Simulation summary

F4̄3m BN (100) with a Pm3̄n V₃Sn (100) overlayer, fit 2
functional: r2SCAN+rVV10
shortest interfacial contact distance: 2.03 Å

R3̄c LaAlO₃ (011̄2) with a C2/c BiO₂ (100) overlayer
functional: r2SCAN+rVV10
shortest interfacial contact distance: 1.96 Å

Pm-3m RuAl(100) on Pmc21 AlGaN2(010) [wurtzite (10-10)]
functional: r2SCAN+rVV10
shortest interfacial contact distance: 2.04 Å
interface dipole barrier: -0.181 eV

Im-3m V(110) on R3m GeTe(11-20)
functional: r2SCAN+rVV10
shortest interfacial contact distance: 2.43 Å
interface dipole barrier: 0.615 eV

P4₁2₁2 SiO₂ (101) with a P6₃/mmc Co (0001) overlayer
functional: r2SCAN+rVV10
shortest interfacial contact distance: 1.97 Å
interface dipole barrier: -2.08 eV

Fm3̄m Li₂Te (111) with a P3̄m1 SiTe₂ (0001) overlayer
functional: r2SCAN+rVV10
shortest interfacial contact distance: 2.95 Å
interface dipole barrier: 0.557 eV

P6₃/mmc BaAgP (101̄0) with a P6̄2m Pt₂Ge (101̄0) overlayer
functional: r2SCAN+rVV10
shortest interfacial contact distance: 2.29 Å
interface dipole barrier: 1.39 eV

P6₃/mmc MoSe₂ (0001) with a Pm3̄m FeRh (110) overlayer
functional: r2SCAN+rVV10
shortest interfacial contact distance: 2.50 Å
interface dipole barrier: 0.364 eV

R3̄c Al₂O₃ (0001) with a P6̄m2 WN (0001) overlayer
functional: r2SCAN+rVV10
shortest interfacial contact distance: 2.44 Å
interface dipole barrier: 3.27 eV

R3̄m Bi₂GeTe₄ (0001) with a R3̄m PtCoO₂ (0001) overlayer
functional: r2SCAN+rVV10
shortest interfacial contact distance: 2.50 Å
interface dipole barrier: 0.742 eV

P31c Si₃N₄ (101̄0) with a Fm3̄m Au (111) overlayer
functional: r2SCAN+rVV10
shortest interfacial contact distance: 2.05 Å
interface dipole barrier: -0.00109 eV

P6/mmm Li₃N (101̄0) with a Fd3̄m TiW (110) [bcc (110)] overlayer
functional: r2SCAN+rVV10
shortest interfacial contact distance: 1.97 Å
interface dipole barrier: 3.24 eV

C2/m In₂Si₂O₇ (110) with a Fm3̄m TaN (100) overlayer
functional: r2SCAN+rVV10
shortest interfacial contact distance: 2.03 Å
interface dipole barrier: -1.43 eV

Fm3̄m LiF (100) with a Cmcm ScSi (001) overlayer
functional: r2SCAN+rVV10
shortest interfacial contact distance: 2.16 Å
interface dipole barrier: 1.56 eV

I41/amd Sn(110) on P-3m1 MgO2H2(0001)
functional: r2SCAN+rVV10
shortest interfacial contact distance: 2.78 Å
interface dipole barrier: 0.417 eV

Fd3̄m Ge (100) with a Pnnm NiSb₂ (101) overlayer
functional: r2SCAN+rVV10
shortest interfacial contact distance: 2.44 Å
interface dipole barrier: 0.227 eV